Computed values

With LAK on r²SCAN geometries, we obtain for an In atom (bonded to 5 O; 3.51 Å from the defect) at an O vacancy holding two H (charge 0; as two H on metals; the missing O was bonded to 1 In and 2 Zn; nearest metals Zn at 2.0 Å, In at 2.1 Å, Zn at 2.3 Å, In at 3.4 Å and In at 3.4 Å) in amorphous InZnO_x (In/Zn = 2/1) (remark: such values missed their lab check, which had only other elements; a learned potential made the glass) a ¹¹⁵In C_Q of -230 MHz. Calculations on an In atom (bonded to 4 O; 3.99 Å from the defect) at an O vacancy (charge +2; the missing O was bonded to 3 In and 1 Ga; nearest metals In at 2.3 Å, Ga at 2.4 Å, In at 2.5 Å, In at 3.2 Å and Ga at 3.5 Å) in amorphous InGaO_x (In/Ga = 2/1) with LAK on r²SCAN geometries (remark: such values missed their lab check, which had only other elements; a learned potential made the glass) yield a ¹¹⁵In C_Q of -205 MHz. With HSE06 on r²SCAN geometries, we obtain for an In atom (bonded to 5 O; 3.48 Å from the defect) at an O vacancy (charge +2; the missing O was bonded to 2 In and 1 Ga; nearest metals Ga at 2.2 Å, In at 2.3 Å, In at 2.4 Å, Zn at 3.0 Å and In at 3.0 Å) in a-InGaZnO (In:Ga:Zn = 4:1:1) (remark: such values missed their lab check, which had only other elements; a learned potential made the glass; includes a lasting rearrangement of the glass; the sign means little, as η is near 1) a ¹¹⁵In C_Q of -159 MHz. Calculations on an In atom (bonded to 6 O at 2.15 to 2.39 Å) in amorphous InZnO_x (In/Zn = 5/1) (defect-free, quenched sample 3) with r²SCAN with semicore states (remark: such values missed their lab check, which had only other elements; a learned potential made the glass) yield a ¹¹⁵In C_Q of 157 MHz. With r2SCAN, we obtain for an In atom (bonded to 5 O; 2.92 Å from the defect) at an O vacancy holding two H (charge 0; as two H on metals; the missing O was bonded to 3 In and 1 Ga; nearest metals In at 2.1 Å, Ga at 2.2 Å, In at 2.4 Å, In at 2.4 Å and Ga at 3.7 Å) in a-InGaZnO (In:Ga:Zn = 3:2:1) (remark: such values missed their lab check, which had only other elements; a learned potential made the glass; the sign means little, as η is near 1) a ¹¹⁵In C_Q of 189 MHz and an electric field gradient asymmetry parameter of 0.95. With HSE06 on r²SCAN geometries, we obtain for an In atom (bonded to 6 O; 3.70 Å from the defect) at interstitial H (charge +1; as a hydroxyl; nearest metals In at 2.6 Å, In at 2.7 Å, In at 2.7 Å, In at 2.9 Å and In at 2.9 Å) in amorphous In2O3 (remark: such values missed their lab check, which had only other elements; a learned potential made the glass; the sign means little, as η is near 1) a ¹¹⁵In C_Q of 128 MHz. With r²SCAN with semicore states, we obtain for an In atom (bonded to 6 O at 2.10 to 2.39 Å) in amorphous InGaO_x (In/Ga = 3/1) (defect-free, quenched sample 7) (remark: such values missed their lab check, which had only other elements; a learned potential made the glass) a ¹¹⁵In C_Q of -166 MHz. Calculations on an In atom (bonded to 5 O; 2.51 Å from the defect) at an O vacancy with one H 4.2 Å away (charge +1; as H on metal; the missing O was bonded to 3 In and 1 Zn; the metals nearest to the vacant site are In at 2.0 Å, In at 2.3 Å, In at 2.5 Å, Zn at 2.6 Å and Zn at 2.6 Å) in amorphous InZnO_x (In/Zn = 1/1) with HSE06 on r²SCAN geometries (remark: such values missed their lab check, which had only other elements; a learned potential made the glass) yield a ¹¹⁵In C_Q of 207 MHz.